Crystal & Space group & System & Theory & Remark & Result \\
\hline
F6 Fr1 Sb1 & R-3, no. 148 & 121Sb Mössbauer spectrum & r2SCAN & - & δ(Sb) relative to InSb 9.95 mm/s; Sb quadrupole coupling constant 0.51 mm/s; electric field gradient V_zz at Sb -1.17 ×10²¹ V/m²; EFG asymmetry (Sb) 0.00 \\
Ir1 Rh2 Zr1 & P4/mmm, no. 123 & - & r2SCAN & - & D(E_F) with spin-orbit interaction 0.74 per eV per atom; cohesive energy per atom with spin-orbit coupling (SOC) 6.38 eV/atom \\
Cd1 Rb2 Si1 Te4 & I-42m, no. 121 & - & r2SCAN+rVV10 & - & ab-plane effective electron mass 0.38 m_0; c-axis electron effective mass 0.39 m_0 \\
Al1 Si2 Y2 & P4/mbm, no. 127 & - & r2SCAN & - & ρλ product along the least favorable axis 27.5 ×10⁻¹⁶ Ω m² \\
C15H7NO3 & P21 & - & HSE06 & - & calculated band gap E_g 2.12 eV \\
Bi2 Cs3 In1 & Ibam, no. 72 & - & r2SCAN+rVV10 & - & electric field gradient V_zz at In -0.49 ×10²¹ V/m²; EFG asymmetry (In) 0.95; size of the In NMR quadrupolar coupling C_Q 9.18 MHz; highest-frequency In NQR line 1.41 MHz; electric field gradient V_zz at Bi -61.7 ×10²¹ V/m²; EFG asymmetry (Bi) 0.14 \\
SnCl4·5H2O & C2/c, no. 15 & - & r2SCAN+rVV10 & - & H 1s orbital occupancy per atom 0.4; occupied H 1s band centre relative to the VBM -6.60 eV; Cl 3p orbital occupancy per atom 5.5; occupied Cl 3p band centre relative to the VBM -0.93 eV \\
Ga1 N2 Ti4 & Cmcm, no. 63 & - & r2SCAN & - & bare Drude plasma energy 3.07 eV; smallest principal value of unscreened ħω_p 2.00 eV; energy of the lowest plasmon mode 16.03 eV; opaque-surface solar absorptance α_sol 45 %; luminous transmittance of a 10 nm thick film 27 %; hyperbolic bandwidth 0.00 eV \\
Cu1 Ge1 Nd3 Se7 & P63, no. 173 & - & HSE06 & 4f levels left out & calculated direct band gap 2.16 eV \\
As2 Ni4 Ti1 & P42/mnm, no. 136 & - & r2SCAN & - & size of the Ni NMR quadrupolar coupling C_Q 9.05 MHz; highest-frequency Ni NQR line 4.83 MHz; electric field gradient V_zz at As -2.32 ×10²¹ V/m²; EFG asymmetry (As) 0.36; size of the As NMR quadrupolar coupling C_Q 17.5 MHz; highest-frequency As NQR line 8.92 MHz \\
CaZnSiO4·H2O & Cc, no. 9 & - & r2SCAN shifted to the HSE06 gap & - & photon energy at which the direct absorption coefficient reaches 1 μm⁻¹ 6.14 eV; calculated absorption onset energy minus bandgap 0.53 eV; photon energy at which the direct absorption coefficient reaches 10 μm⁻¹ 6.64 eV; linear absorption coefficient (direct transitions, 589 nm) 0.00 per μm; ideal solar cell efficiency η (thickness L = 0.5 μm, direct absorption) 0.0 % \\
C4 Ti5 V1 & C2/m, no. 12 & - & r2SCAN & - & density of states at the Fermi level 0.67 per eV per atom \\
Cu6 La5 O4 S7 & Imma, no. 74 & - & r2SCAN & - & mean net atomic charge of La from Bader analysis 2.03 e; mean net atomic charge of Cu from Bader analysis 0.45 e; mean net atomic charge of O from Bader analysis -1.34 e; mean net atomic charge of S from Bader analysis -1.07 e \\
Ba8 Pd1 Pt4 & Cm, no. 8 & - & r2SCAN & - & mean net atomic charge of Ba from Bader analysis 1.02 e; mean net atomic charge of Pd from Bader analysis -1.17 e; mean net atomic charge of Pt from Bader analysis -1.76 e \\
Rb2TcI4Br2 & I4/mmm & - & r2SCAN+rVV10 & - & cell volume per atom 36.9 Å^3/atom \\
Co5 Mn1 Zn6 & Immm, no. 71 & - & r2SCAN & - & Mn 3d orbital occupancy per atom 5.8; barycentre of the filled part of the Mn 3d band referenced to the Fermi energy -2.56 eV; Co 3d orbital occupancy per atom 7.9; barycentre of the filled part of the Co 3d band referenced to the Fermi energy -2.51 eV; Zn 3d orbital occupancy per atom 10; barycentre of the filled part of the Zn 3d band referenced to the Fermi energy -7.61 eV \\
CaNi2Si & P63/mmc & - & r2SCAN & - & ħω_p 5.50 eV; rms Fermi velocity ⟨v_F²⟩^(1/2) 6.00 ×10⁵ m/s; interconnect figure of merit ρλ 10.2 ×10⁻¹⁶ Ω m²; lowest plasma frequency ω_p 2.60 eV; maximum plasma frequency 6.49 eV; product of resistivity and electron mean free path along the most favourable axis 7.50 ×10⁻¹⁶ Ω m² \\
C1 N2 O2 Y2 & P63/mmc, no. 194 & - & GW (G₀W₀@r2SCAN) & - & calculated band gap E_g 5.92 eV \\
Br6 In1 Li1 Rb2 & Fm-3m, no. 225 & - & r2SCAN+rVV10 & - & Rb 4p orbital occupancy per atom 6.0; occupied Rb 4p band centre relative to the VBM -9.35 eV; In 5s orbital occupancy per atom 0.9; occupied In 5s band centre relative to the VBM -6.02 eV; In 5p orbital occupancy per atom 1.5; Br 4p orbital occupancy per atom 5.6 \\
K1 Sb1 Zn1 & P-6m2, no. 187 & - & r2SCAN+rVV10 & - & Sb 5p orbital occupancy per atom 4.6; occupied Sb 5p band centre relative to the VBM -1.98 eV \\
B2 Mn1 O6 Sr2 & R-3m, no. 166 & - & r2SCAN+U shifted to the HSE06 gap & - & refractive index at 589 nm (E ⊥ c) 1.81; refractive index for 589 nm light polarised parallel to the c-axis 1.74 \\
Bi1 In2 Pd2 & P4/mbm, no. 127 & - & r2SCAN & - & K_0 101 GPa \\
Ag2 P1 Se4 & Cmcm, no. 63 & - & r2SCAN & - & interband part of Im ε(ω) at a photon energy of 0.5 eV 12; interband part of Im ε(ω) at a photon energy of 0.75 eV 4.5; interband part of Im ε(ω) at a photon energy of 1 eV 2.1; interband part of Im ε(ω) at a photon energy of 1.25 eV 1.5; interband part of Im ε(ω) at a photon energy of 1.5 eV 1.0; interband part of Im ε(ω) at a photon energy of 2 eV 0.98 \\
Al2 Rh1 Sc3 & P4/mmm, no. 123 & - & r2SCAN & - & mean net atomic charge of Sc from Bader analysis 1.41 e; mean net atomic charge of Rh from Bader analysis -1.88 e; mean net atomic charge of Al from Bader analysis -1.17 e \\
Cr2 Lu1 Na1 O8 & I-4m2, no. 119 & - & r2SCAN & - & E_form -2.37 eV/atom \\
As2 Ge1 Li2 & P21/c, no. 14 & - & r2SCAN & - & occupied As 4p band centre relative to the VBM -2.24 eV \\
Hf5 Sc5 Si6 & Amm2, no. 38 & - & r2SCAN & - & mean net atomic charge of Sc from Bader analysis 1.42 e; mean net atomic charge of Hf from Bader analysis 0.99 e; mean net atomic charge of Si from Bader analysis -2.01 e \\
S4 Ti3 & P63/m, no. 176 & - & r2SCAN & - & ρλ product along the least favorable axis 56.1 ×10⁻¹⁶ Ω m² \\
Cr1 F6 Zn2 & P21/c, no. 14 & - & r2SCAN+U & - & energy above hull (E_hull) 80 meV per atom; calculated density 4.36 g/cm3 \\
La3 Pt2 Si4 Zn2 & Immm, no. 71 & - & r2SCAN & - & ħω_p 2.91 eV; rms Fermi velocity ⟨v_F²⟩^(1/2) 4.10 ×10⁵ m/s; interconnect figure of merit ρλ 26.2 ×10⁻¹⁶ Ω m²; lowest plasma frequency ω_p 2.10 eV; maximum plasma frequency 3.29 eV; product of resistivity and electron mean free path along the most favourable axis 17.9 ×10⁻¹⁶ Ω m² \\
C2 N1 S2 Sc6 & C2/m, no. 12 & - & r2SCAN & - & Sc–N nearest-neighbor distance 2.28 angstrom; Sc–C nearest-neighbor distance 2.29 angstrom; Sc–S nearest-neighbor distance 2.59 angstrom \\
In1 Mg3 Sc4 & R-3m, no. 166 & - & r2SCAN & - & interband part of Im ε(ω) at a photon energy of 3 eV 7.9; interband part of Im ε(ω) at a photon energy of 5 eV 8.3 \\